DFT results

Formula & System & Theory & Remark & Result \\
\hline
amorphous InGaZnO4 of low density (5.24 g/cm³) & Zn atom (neighbours O at 1.87, 1.90 and 1.94 Å; nearest metal Ga at 3.12 Å; 3.5 Å from the defect) at interstitial H (charge +1; as a hydroxyl; nearest metals Zn at 2.5 Å, In at 2.7 Å, Ga at 3.2 Å, Ga at 3.4 Å and Zn at 3.5 Å) & LAK ΔSCF on r2SCAN geometries & not checked against measurements; a learned potential made the glass; without the cell's charged background, about 0.2 eV higher per unit of positive charge & zinc 2p core-level binding energy minus its mean value in the film without defects 0.96 eV \\
wurtzite zinc oxide & Li-vacancy pair (LiZn–VO), charge -1, atom: Zn with 3 O at 2.02 Å and 2 Zn at 2.67 to 2.68 Å, 1.7 Å from the defect & PBEsol ΔSCF on r2SCAN geometries & such values missed their lab check, which had only other elements & Zn 2p XPS chemical shift relative to the defect-free host -0.09 eV \\
amorphous indium gallium zinc oxide with an atomic ratio of In:Ga:Zn = 5:1:6 & Zn atom (neighbours O at 1.98, 1.99, 2.15 and 2.16 Å; H at 1.74 Å; nearest metal Zn at 2.60 Å; 1.74 Å from the defect) at interstitial H (charge -1; as H on metal; nearest metals Zn at 1.7 Å, Zn at 1.7 Å, Zn at 1.8 Å, In at 2.9 Å and Zn at 3.3 Å) & r2SCAN ΔSCF & not checked against measurements; a learned potential made the glass; usually not the lowest form at this charge; includes a lasting rearrangement of the glass; without the cell's charged background, about 0.2 eV higher per unit of positive charge & zinc 2p core-level binding energy minus its mean value in the film without defects 0.21 eV \\
amorphous InZnO_x (In/Zn = 5/1) & Zn atom (neighbours O at 1.82, 1.91, 1.99 and 2.25 Å; nearest metal Zn at 2.88 Å; 2.77 Å from the defect) at interstitial H (charge +1; as a hydroxyl; nearest metals Zn at 2.6 Å, In at 2.7 Å, Zn at 2.8 Å, In at 2.9 Å and In at 3.2 Å) & HSE06 ΔSCF on r2SCAN geometries & not checked against measurements; a learned potential made the glass; without the cell's charged background, about 0.2 eV higher per unit of positive charge & zinc 2p core-level binding energy minus its mean value in the film without defects 0.59 eV \\